Computed values

crystal	system	theory	remark	total spin population on the Hf atoms [electrons]	total spin population on the O atoms [electrons]
m-HfO2	oxygen vacancy (V_O), charge -2, spin 1, on the O site with 4 Hf at a mean 2.20 Å, about C1 symmetry	DD-PBE0 on HSE06 geometries	the ground state is unsure	1.38	0.62